Computed values

| Formula | Symmetry | System | Method | Result |
|---|---|---|---|---|
| aluminum nitride AlN | - | palladium-on-aluminum substitution (Pd_Al), charge -2, spin 1/2, about Cs symmetry, nucleus: N with 4 Al at 1.89 to 1.91 Å, 3.15 Å from the atom with the most spin | HSE06 | isotropic ¹⁴N hyperfine coupling a 8.08 MHz; axial ¹⁴N hyperfine coupling b (A∥ = a + 2b) 1.18 MHz; quadrupole coupling eQVzz/h of ¹⁴N -0.09 MHz; net spin on the atom (in its Voronoi cell) 0.025 electrons; net s spin on the atom (in its PAW sphere) 0.003 electrons; net p spin on the atom (in its PAW sphere) 0.014 electrons |
| gallium nitride GaN | - | defect pair of a hydrogen interstitial and a calcium-on-gallium substitution (H_i–Ca_Ga), charge +1, spin 1/2, about C1 symmetry, nucleus: N with 3 Ga at 1.96 to 1.98 Å and 1 Ca at 2.28 Å, with the most spin | DD-PBE0 on HSE06 geometries | isotropic ¹⁴N hyperfine coupling a 23.5 MHz; axial ¹⁴N hyperfine coupling b (A∥ = a + 2b) 32.8 MHz; quadrupole coupling eQVzz/h of ¹⁴N 3.52 MHz; net spin on the atom (in its Voronoi cell) 0.695 electrons |
| beta-Si3N4 | P63/m | defect pair of an aluminum-on-silicon substitution and an aluminum-on-silicon substitution (Al_Si–Al_Si), charge -1, spin 1/2, about Cs symmetry, nucleus: N with 1 Si at 1.73 Å and 2 Al at 1.87 Å, with the most spin | PBEsol on HSE06 geometries | isotropic ¹⁴N hyperfine coupling a 14.2 MHz; axial ¹⁴N hyperfine coupling b (A∥ = a + 2b) 28.1 MHz; quadrupole coupling eQVzz/h of ¹⁴N 3.65 MHz; net spin on the atom (in its Voronoi cell) 0.588 electrons |